DFT-r2SCAN predicts that the neutral point defect H_i in trigonal TlMnAlF6 in P312 (27-atom cell, from the pure elements) has a ΔEf of 1.70 eV.
DFT-r2SCAN predicts that a neutral Ru interstitial in Fr2KRuF6 in Fm-3m (30-atom cell, from the pure elements) has a ΔEf of 5.90 eV.